{"formula": "rhombohedral InKO2", "sg": "#166", "case": "gap: HSE06, wavelength: 589, thickness: 500", "xc": "an independent-particle absorption spectrum (r2SCAN, shifted to HSE06's gap)", "calculated energy of the absorption threshold above the fundamental gap [eV]": 0.39, "refractive index at 589 nm": 1.90, "589 nm birefringence": 0.081}